Simulation summary

crystal	space group	system	functional	WF [eV]	observed
elemental barium-I	-	(110)-oriented surface, outermost layer Ba, subsurface Ba	r2SCAN meta-GGA	2.38	Ba (bcc, Im-3m): work function 2.49 eV (polycrystal)
Nd2Li2Si3	#63	(001)-oriented surface, outermost layer Li, subsurface Si	r2SCAN meta-GGA	3.65	-
LaRh3Si2	Imma	(110) surface, ending in Si over Rh	r2SCAN meta-GGA	4.72	-
Ru2TbGe2	#139	(101)-oriented surface, outermost layer Ge, subsurface Ru	r2SCAN meta-GGA	4.69	-
V3TiO8	#8	(001)-oriented surface, outermost layer O, subsurface O, VO and V	r2SCAN meta-GGA	4.87	-
ZnPdEr	#189	(10-10)-oriented surface, outermost layer Zn, subsurface Pd	r2SCAN meta-GGA	3.97	-
W2CaO6	#31	(010)-oriented surface, outermost layer 2 O, subsurface Ca	r2SCAN meta-GGA	3.65	-
ThCr2Si2-type Co2BaAs2	-	(101)-oriented surface, outermost layer As, subsurface Co	r2SCAN meta-GGA	4.11	-
Zr6SiSb2	#189	(11-20)-oriented surface, outermost layer 2 Zr, subsurface SiSb2	r2SCAN meta-GGA	3.18	-
GaIn4Zn	#97	(101)-oriented surface, outermost layer half a plane of Ga, subsurface In	r2SCAN meta-GGA	4.07	-
C15 YIr2	Fd-3m	(111) surface, ending in half a plane of Ir over Y	r2SCAN meta-GGA	3.00	-
InCuEr	#189	(11-21)-oriented surface, outermost layer CuIn, subsurface Er	r2SCAN meta-GGA	4.15	-
InNi2Zr2	#127	(110)-oriented surface, outermost layer Zr, subsurface Ni	r2SCAN meta-GGA	3.51	-
YbMo6Se8	R-3	(01-12) surface, ending in Se over half a plane of Se and Mo	r2SCAN meta-GGA	5.09	-
IrY2Si2	#12	(20-1)-oriented surface, outermost layer Y, subsurface YSi	r2SCAN meta-GGA	2.81	-
TiHf4N5	#87	(100)-oriented surface, outermost layer HfN, subsurface HfN and TiN	r2SCAN meta-GGA	2.73	-
Ga2Mg5Sr	#71	(011)-oriented surface, outermost layer half a plane of Sr, subsurface Mg	r2SCAN meta-GGA	2.74	-
Ga-1212 (GaCu2PrSr2O7)	-	(310)-oriented surface, outermost layer Cu, subsurface Sr	r2SCAN meta-GGA	3.59	-
GaGeSb	#164	(0001)-oriented surface, outermost layer Ga, subsurface Sb	r2SCAN+rVV10	4.49	-
PtSbSe	P213	(110) surface, ending in Se over Pt2SbSe	r2SCAN meta-GGA	5.11	-
MnW2VB4	#25	(100)-oriented surface, outermost layer WMnB2, subsurface VWB2	r2SCAN meta-GGA	4.36	-
Heusler SnZrNi2	-	(100)-oriented surface, outermost layer half a plane of Ni, subsurface ZrSn	r2SCAN meta-GGA	4.24	-
C15 TaV2	Fd-3m	(100) surface, ending in 2 V over Ta	r2SCAN meta-GGA	3.52	-
Fe3VZr2	#166	(0001)-oriented surface, outermost layer 3 Fe, subsurface Zr	r2SCAN meta-GGA	4.35	-